Calculated properties

We ran B3LYP-D4/C-PCM with 12 explicit outer waters on aqueous [Cr(H2PO4)2(H2O)4]⁺ (octahedral, quartet, ligand bound by 2 phosphoryl O, protonated at phosphoryl O ×4; ligand, in any protonation state: phosphate) and found that its average Cr–O bond distance for coordinated phosphoryl groups is 1.950 angstrom, its mean bond length ⟨Cr–Ow⟩ is 2.015 angstrom, its no. of H-bonds donated to outer H₂O is 8 and its number of hydrogen bonds accepted from outer-sphere water molecules is 5.